Computed values

r2SCAN run on amorphous indium gallium oxide with an atomic In:Ga ratio of 2:1, In atom (bonded to 6 O; 3.98 Å from the defect) at an O vacancy (charge +2; the missing O was bonded to 3 In and 1 Ga; nearest metals Ga at 1.8 Å, In at 2.1 Å, In at 2.1 Å, In at 2.6 Å and Ga at 3.8 Å) (remark: such values missed their lab check, which had only other elements; a learned potential made the glass; includes a lasting rearrangement of the glass; the sign means little, as η is near 1) finished: quadrupole coupling C_Q of ¹¹⁵In = -270 MHz, field-gradient asymmetry η = 0.92
LAK on r²SCAN geometries run on amorphous In-Ga-Zn oxide (In:Ga:Zn = 3:2:1), In atom (bonded to 6 O; 3.80 Å from the defect) at an O vacancy holding one H (charge +1; as H on metal; the missing O was bonded to 1 In, 1 Ga and 1 Zn; nearest metals Ga at 1.7 Å, In at 2.0 Å, Zn at 3.2 Å, Ga at 3.2 Å and In at 3.7 Å) (remark: such values missed their lab check, which had only other elements; a learned potential made the glass; includes a lasting rearrangement of the glass) finished: quadrupole coupling C_Q of ¹¹⁵In = 111 MHz